TiCr2AlC2 (P6_3/mmc), C 1s photoelectron line, reference: graphite, in space group 194 by DFT (r2SCAN) -> binding energy relative to the Fermi level 281.94 eV, BE shift -2.46 eV, initial-state CLS -1.13 eV, final-state part of the XPS binding energy shift -1.33 eV
L12 FeNi3 (Pm-3m), Ni 2p photoelectron line, reference: NiAl, in space group 221 by DFT (r2SCAN) -> binding energy relative to the Fermi level 852.49 eV, BE shift -0.31 eV, initial-state CLS 0.32 eV, final-state part of the XPS binding energy shift -0.63 eV
epsilon-Ni3N, Ni 2p photoelectron line, reference: NiAl, in space group 221 by DFT (r2SCAN) -> binding energy relative to the Fermi level 852.44 eV, BE shift -0.36 eV, initial-state CLS -0.09 eV, final-state part of the XPS binding energy shift -0.28 eV
TaB (Cmcm), B 1s photoelectron line, reference: ZrB2, in space group 191 by DFT (r2SCAN) -> binding energy relative to the Fermi level 188.10 eV, BE shift 0.20 eV, initial-state CLS 0.32 eV, final-state part of the XPS binding energy shift -0.11 eV
Ca6In2O (Fm-3m), Ca 2p photoelectron line, reference: calcium, in space group 225 by DFT (r2SCAN) -> binding energy relative to the Fermi level 345.64 eV, BE shift -0.56 eV, initial-state CLS -0.69 eV, final-state part of the XPS binding energy shift 0.12 eV
Ni3Al4 (Ia-3d), Al 2p photoelectron line, reference: aluminium, in space group 225 by DFT (r2SCAN) -> binding energy relative to the Fermi level 72.33 eV, BE shift -0.37 eV, initial-state CLS -0.70 eV, final-state part of the XPS binding energy shift 0.33 eV
B2 CoGa, Ga 2p photoelectron line, reference: gallium, in space group 64 by DFT (r2SCAN) -> binding energy relative to the Fermi level 1116.26 eV, BE shift -0.14 eV, initial-state CLS -0.29 eV, final-state part of the XPS binding energy shift 0.15 eV
GdNiSi2 (Cmcm), Ni 2p photoelectron line, reference: NiAl, in space group 221 by DFT (r2SCAN) -> binding energy relative to the Fermi level 853.19 eV, BE shift 0.39 eV, initial-state CLS 0.36 eV, final-state part of the XPS binding energy shift 0.03 eV
Nb2C (P-3m1), C 1s photoelectron line, reference: graphite, in space group 194 by DFT (r2SCAN) -> binding energy relative to the Fermi level 282.53 eV, BE shift -1.87 eV, initial-state CLS -0.72 eV, final-state part of the XPS binding energy shift -1.15 eV
AlTi4N3 (P6_3/mmc), Al 2p photoelectron line, reference: aluminium, in space group 225 by DFT (r2SCAN) -> binding energy relative to the Fermi level 72.13 eV, BE shift -0.57 eV, initial-state CLS -0.84 eV, final-state part of the XPS binding energy shift 0.27 eV
hexagonal TiB2, Ti 2p3/2 photoelectron line by hybrid DFT (HSE06) -> binding energy relative to the Fermi level 454.44 eV
ordered TiGe1.5Si0.5 (Pmma), Si 2p photoelectron line, reference: silicon, in space group 227 by DFT (r2SCAN) -> binding energy relative to the Fermi level 99.31 eV, BE shift 0.52 eV, initial-state CLS 0.99 eV, final-state part of the XPS binding energy shift -0.47 eV
ordered Zr0.5Ti0.5N (P4/mmm), Zr 3d5/2 photoelectron line by hybrid DFT (HSE06) -> binding energy relative to the Fermi level 178.62 eV
Cu7Ag (Fm-3m), Cu 2p photoelectron line, reference: copper, in space group 225 by DFT (r2SCAN) -> binding energy relative to the Fermi level 932.74 eV, BE shift 0.04 eV, initial-state CLS -0.06 eV, final-state part of the XPS binding energy shift 0.10 eV
Ta2Co (I4/mcm), Ta 4f photoelectron line, reference: tantalum, in space group 229 by DFT (r2SCAN) -> binding energy relative to the Fermi level 22.18 eV, BE shift 0.58 eV, initial-state CLS 0.51 eV, final-state part of the XPS binding energy shift 0.07 eV
NbN (Fm-3m), Nb 3d core level, reference: niobium, in space group 229 by DFT (r2SCAN) -> binding energy relative to the Fermi level 204.28 eV, BE shift 1.98 eV, initial-state CLS 2.31 eV, final-state part of the XPS binding energy shift -0.33 eV
Y5Si4 (P2_1/c), Si 2p photoelectron line, reference: silicon, in space group 227 by DFT (r2SCAN) -> binding energy relative to the Fermi level 97.98 eV, BE shift -0.81 eV, initial-state CLS -0.39 eV, final-state part of the XPS binding energy shift -0.42 eV
TaMoN (P4/nmm), Ta 4f photoelectron line, reference: tantalum, in space group 229 by DFT (r2SCAN) -> binding energy relative to the Fermi level 23.85 eV, BE shift 2.25 eV, initial-state CLS 2.11 eV, final-state part of the XPS binding energy shift 0.14 eV
AuAl (Pnma), Al 2p photoelectron line, reference: aluminium, in space group 225 by DFT (r2SCAN) -> binding energy relative to the Fermi level 73.28 eV, BE shift 0.58 eV, initial-state CLS 0.47 eV, final-state part of the XPS binding energy shift 0.11 eV
Heusler Co2TiSi, Si 2p photoelectron line, reference: silicon, in space group 227 by DFT (r2SCAN) -> binding energy relative to the Fermi level 99.49 eV, BE shift 0.70 eV, initial-state CLS 0.76 eV, final-state part of the XPS binding energy shift -0.06 eV
CaFe2Si2 (I4/mmm), Ca 2p photoelectron line, reference: calcium, in space group 225 by DFT (r2SCAN) -> binding energy relative to the Fermi level 344.74 eV, BE shift -1.46 eV, initial-state CLS -2.08 eV, final-state part of the XPS binding energy shift 0.62 eV
mohite (Cu2SnS3), S 2p photoelectron line, reference: 2H-TaS2, in space group 194 by DFT (r2SCAN) -> binding energy relative to the Fermi level 162.49 eV, BE shift 1.68 eV, initial-state CLS 1.40 eV, final-state part of the XPS binding energy shift 0.28 eV
YRh2Si2 (I4/mmm), Si 2p photoelectron line, reference: silicon, in space group 227 by DFT (r2SCAN) -> binding energy relative to the Fermi level 98.91 eV, BE shift 0.12 eV, initial-state CLS 0.38 eV, final-state part of the XPS binding energy shift -0.26 eV
D022 TaAl3, Al 2p3/2 photoelectron line by hybrid DFT (HSE06) -> binding energy relative to the Fermi level 72.75 eV